Task: estimate the ωB97M-V//ωB97X-D3(BJ) result for gaseous SnMe3(acac) (name: (acetylacetonato)trimethyltin) (remark: not checked against measurements).
Answer: vertical ionization potential 8.41 eV, first adiabatic ionization energy 7.48 eV, EA_ad 0.19 eV and anion vertical electron detachment energy (VEDE) 0.63 eV

Task: estimate the CCSD(T)//ωB97X-D3(BJ) result for gaseous AlCpCl (name: chloro(cyclopentadienyl)aluminium) (remark: not checked against measurements).
Answer: vertical ionization potential 7.09 eV, first adiabatic ionization energy 5.88 eV, VEA 0.94 eV, adiabatic EA with rearrangement of the anion 1.87 eV and vertical detachment energy of the rearranged anion 3.04 eV